Calculated properties

formula	system	theory	remark	result
monoclinic HfO2	indium–vacancy complex (In_Hf–Vac_O), on the O site with 3 Hf neighbours at a mean 2.08 Å, net spin 1 μB at charge 0 and 0 μB at charge -1	HISS + one-dimensional multiphonon theory with HSE06 coupling	one charge is never the lowest (negative U); one vibration describes it poorly; depends on where the coupling is taken; such values missed their lab check badly, and real capture can be far faster	direct multiphonon electron capture cross-section at 300 K, charge state 0 2.1e-17 cm²
reaction AlH2(EtCp)* → AlH2* + (EtCp)* on Al-terminated RuAl(100)	-	r2SCAN+rVV10//rev-vdW-DF2	this method puts whole depositions too far uphill	energy change of the surface reaction, each species adsorbed on its own 0.50 eV
initially bare Al(111), after adsorbing 29.0 H per nm²	0.83 nm² cell	r2SCAN+rVV10	a rebuilt layer, which a real surface needn't reach; from a provisional projection	mean ICOHP per H–Al bond for added H coordinated to 2 Al and lying more than 0.6 Å below at least one of them -3.15 eV; average H-Al bond order (ICOBI) for added H bonded to 2 Al (at least one of them more than 0.6 Å above the H) 0.39
Ni(PF3)4 adsorbed on Al/Ni-terminated NiAl(110)	-	optB88-vdW//rev-vdW-DF2	the same calculation in rev-vdW-DF2 missed its lab check	Ead (negative = bound) -0.63 eV; ΔE_form (ref. Ni(s), HF(g), PH3(g), H2(g)) -8.69 eV